1. MgScPdNi [F4̄3m]: DFT (LDA) ΔEf -0.59 eV atom⁻¹
2. TiAgZnAl [F4̄3m]: AM05 ΔEf -0.10 eV atom⁻¹
3. zinc-blende GaSb [F-43m]: PET-OMat-S (machine-learned potential) ΔEf -0.14 eV atom⁻¹; vs experimental value: formation enthalpy -43.9 kJ/mol, or -0.227 eV/atom (zincblende, 300 K)
4. NaTl2TaO4 [Cm]: DFT-r2SCAN ΔEf -2.00 eV atom⁻¹
5. K₂NaTaO₈ [I4̄2m]: DFT-PBEsol ΔEf -1.44 eV atom⁻¹
6. ZrNiB₄ [Cmmm]: DFT-HSE06 (remark: doubtful: it includes the strain energy of another functional's geometry) ΔEf -0.61 eV atom⁻¹
7. BaAgIn₂ [R3m]: WC ΔEf -0.33 eV atom⁻¹
8. TaRu₃Al₂ [P4/mmm]: PET-MAD-S 1.6 (machine-learned potential) ΔEf -0.74 eV atom⁻¹
9. Cd₇S₄Se₃ [R3m]: r²SCAN+D4 ΔEf -0.80 eV atom⁻¹
10. Mo2GaC [R3m]: optB86b-vdW ΔEf -0.17 eV atom⁻¹
11. Na₃NbSe₄ [I4̄3m]: DFT-PBEsol ΔEf -0.92 eV atom⁻¹
12. SbN₂SeS [C2/m]: DFT (LDA) ΔEf -0.10 eV atom⁻¹